Calculated properties

1. tetragonal lithium gallium oxide [I-42d]: the relaxation of a second structure type (r2SCAN+rVV10) computed change of the functional's gap to the α-NaFeO2-type form 0.98 eV, change of volume to the α-NaFeO2-type form -17.8 %